[HSE06 on r2SCAN+rVV10 geometries] AP-AlSe/ZrS₂ with GaSe-type AlSe above ZrS₂, AbC AccA stacking, sites lettered from the bottom, anions in capitals, strained to a common lattice (remark: not checked against measurements): theoretical energy band gap = 1.31 eV